Ge₃O₈Si (Cmmm), (100) in-plane biaxial strain of +1.5%; r2SCAN; hole effective mass (harmonic mean over directions) 1.310 m₀; elastic strain energy 8.146 meV atom⁻¹; mean in-plane normal stress in the tension-positive convention 10.03 GPa
Pb2HfTiO6 (Fm-3m); mBJ; hole effective mass (harmonic mean over directions) 0.552 m₀
PbSSeSn (Pm), -1.5% uniaxial strain parallel to [010]; rev-vdW-DF2 (remark: doubtful: the k-points may have missed a band edge, or a crossing of bands); hole effective mass (harmonic mean over directions) 0.492 m₀
O₆SiSnZn₂ (R3); PW91; hole effective mass (harmonic mean over directions) 2.151 m₀
O₆Pb₂SnZr (P4mm); r2SCAN; hole effective mass (harmonic mean over directions) 0.992 m₀
PtS₄Ti (P2/m); PBE+D3(BJ) (remark: doubtful: the gap is so narrow that the bands may be inverted); hole effective mass (harmonic mean over directions) 0.425 m₀
AlInN₃Sc (Imm2); PBE; hole effective mass (harmonic mean over directions) 0.521 m₀
In5AlP6 (Cm); PBE+D3; hole effective mass (harmonic mean over directions) 0.178 m₀
BiCuF₄ (R3̄m); r2SCAN (remark: doubtful); hole effective mass (harmonic mean over directions) 6.664 m₀
Ga5AlAs6 (Cm); LDA; hole effective mass (harmonic mean over directions) 0.062 m₀
Ge₃N₈Si₃ (C2), +3.6% uniaxial strain parallel to [100]; PBE (remark: doubtful); hole effective mass (harmonic mean over directions) 1.436 m₀; elastic strain energy 14.02 meV atom⁻¹
Li4TeO5 (P-1); PBEsol; hole effective mass (harmonic mean over directions) 2.259 m₀
AlAsIn₂P₂ (I4̄m2); PBEsol; hole effective mass (harmonic mean over directions) 0.158 m₀; Voigt–Reuss–Hill shear modulus 33.46 GPa; polycrystalline Young's modulus (Hill) 86.41 GPa; elastic constant C11 122.5 GPa; elastic constant C12 32.38 GPa
Ge₂HfO₈Zr (Pmmm), (001) in-plane biaxial strain of +2%; PBE; hole effective mass (harmonic mean over directions) 2.134 m₀; elastic strain energy 14.07 meV atom⁻¹; mean in-plane normal stress in the tension-positive convention 9.360 GPa
Al₂GaInOS₅ (P1), (001) in-plane biaxial strain of -3%; r2SCAN; hole effective mass (harmonic mean over directions) 1.029 m₀
ferroelectric orthorhombic HfO₂; PBE; hole effective mass (harmonic mean over directions) 1.892 m₀